| Compound | Space group | Case | Functional | Remark | Surface energy γ [J/m²] |
|---|---|---|---|---|---|
| calcium zinc nitride Ca2ZnN2 | I4/mmm | (100) facet, d_slab = 5.3 Å | r2SCAN | - | 1.55 |
| Heusler HfPd2Sn (110) | - | d_slab = 4.6 Å | HISS | doubtful: it includes the strain energy of another functional's geometry | 1.45 |
| strontium ruthenium rhodium phosphide SrRuRhP2 | I-4m2 | (100) facet, d_slab = 5.9 Å | PET-MAD-S 1.6 (machine-learned potential) | - | 1.44 |
| PtIn5 | P21/m | (100) surface, 8.3 Å film | r2SCAN | - | 0.58 |
| V5W4Cr | P4/mmm | (110) surface, 4.3 Å film | r2SCAN | - | 3.16 |
| Al2As3Ga3N2 (11-20) | R3m | d_slab = 7.3 Å | HSE06 | doubtful: it includes the strain energy of another functional's geometry | 0.09 |
| SrRuSb2 | P4/nmm | (100) surface, 4.4 Å film | r2SCAN | - | 0.74 |
| Co-Cu compound Co3Cu | R-3m | (11-20) facet, d_slab = 4.9 Å | MACE-MPA-0 (machine-learned potential) | - | 2.24 |
| Ag-Cu-Sn compound Ag2CuSn | Pmmn | (100) facet, d_slab = 9.2 Å | PET-OMat-S (machine-learned potential) | - | 0.65 |
| Ti-Cu-Al compound TiCu2Al | Fm-3m | (110) facet, d_slab = 6.3 Å | HISS | doubtful: it includes the strain energy of another functional's geometry | 2.06 |
| La-Ir-Ga compound La3Ir3Ga2 | Cmcm | (010) facet, d_slab = 11.8 Å | r2SCAN | - | 0.89 |
| hafnium titanium silicide HfTi2Si2 | P4/mbm | (100) facet, d_slab = 3.4 Å | r2SCAN | - | 2.57 |
| Ba-Ag-Zn compound Ba3Ag2Zn4 | C2/m | (110) facet, d_slab = 8.6 Å | PET-OMAD-S (machine-learned potential) | - | 0.58 |
| Ca4GeS5 | I4 | (100) surface, 17.7 Å film | PET-OMat-S (machine-learned potential) | - | 0.50 |
| SrPt2GaGe | P4/nmm | (100) surface, 4.3 Å film | TM | doubtful: it includes the strain energy of another functional's geometry | 1.10 |
| V10Mn | C2/m | (100) surface, 13.7 Å film | OFR2 | doubtful: it includes the strain energy of another functional's geometry | 2.97 |
| Sc6N5 | C2/m | (110) surface, 4.5 Å film | r2SCAN | - | 2.22 |
| TiNb2Ru3 | P-3m1 | (10-10) surface, 15.2 Å film | HISS | doubtful: it includes the strain energy of another functional's geometry | 2.66 |
| Ba2PSbSn (100) | P21/m | d_slab = 7.4 Å | r2SCAN | - | 0.30 |
| Ti2Fe | I4/mmm | (110) surface, 8.3 Å film | HSE06 | doubtful: it includes the strain energy of another functional's geometry | 2.30 |
| potassium silver vanadium chloride K2AgVCl6 | P-3m1 | (10-10) facet, d_slab = 11.9 Å | SevenNet-0 (machine-learned potential) | - | 0.07 |
| NiAs-type IrSb (11-20) | - | d_slab = 8.0 Å | optPBE-vdW | doubtful: it includes the strain energy of another functional's geometry | 1.07 |
| Pd-Ag-Zn compound Pd8AgZn2 | Immm | (010) facet, d_slab = 10.3 Å | r2SCAN | - | 1.59 |
| tantalum molybdenum gallium carbide Ta3MoGa2C2 | P3m1 | (11-20) facet, d_slab = 7.7 Å | HISS+SOC | doubtful: it includes the strain energy of another functional's geometry | 2.81 |
| Ca-Sc-Ti-Pt compound CaScTiPt2 | I-4m2 | (100) facet, d_slab = 10.9 Å | r2SCAN | - | 1.40 |
| Ca-Cu compound Ca2Cu3 | P-3m1 | (10-10) facet, d_slab = 10.6 Å | PET-MAD-S 1.6 (machine-learned potential) | - | 1.11 |
| zirconium niobium nitride ZrNb3N4 | P-6m2 | (11-20) facet, d_slab = 7.5 Å | SevenNet-0 (machine-learned potential) | - | 1.70 |
| V-Ag-Al compound VAgAl2 | P4/mmm | (110) facet, d_slab = 5.8 Å | PET-OMat-S (machine-learned potential) | - | 1.41 |
| lanthanum aluminum tungsten oxide LaAlWO6 | P312 | (11-20) facet, d_slab = 5.1 Å | r2SCAN+D3(BJ) | - | 1.15 |
| HfPt3Pd4 | Immm | (100) surface, 9.8 Å film | BEEF-vdW | doubtful: it includes the strain energy of another functional's geometry | 1.78 |
| SrIrGaO6 | P312 | (11-20) surface, 7.7 Å film | r2SCAN | - | 0.76 |
| Ta-Nb-Mo compound TaNb6Mo2 | C2/m | (100) facet, d_slab = 4.9 Å | r2SCAN | - | 2.82 |